Computed values

compound	space group	system	method	remark	surface energy σ [J/m^2]
NiRh5	P4/mmm, #123	(110) facet, d_slab = 5.7 Å	BEEF-vdW	doubtful: it includes the strain energy of another functional's geometry	2.27
Cu2NiSn4	C2/m, #12	(001) facet, d_slab = 10.3 Å	HSE12	doubtful: it includes the strain energy of another functional's geometry	0.73
Ni4Rh5	I4/mmm, #139	(101) facet, d_slab = 9.9 Å	PET-OMat-S (machine-learned potential)	-	2.12
Ni5CuAl4	P4/mmm	(110) surface, 4.1 Å film	HSE06	doubtful: it includes the strain energy of another functional's geometry	1.74